SrTe<sub>3</sub> (space group P-42<sub>1</sub>m), pressure: 1 GPa by GAM (remark: doubtful: the k-points may have missed a band edge, or a crossing of bands) -> calculated VBM–CBM gap 0.83 eV